Simulation summary

When the (001) surface of CaAl3 in Cmcm, orthorhombic is calculated with r²SCAN, the surface formation energy is 0.7 J m⁻².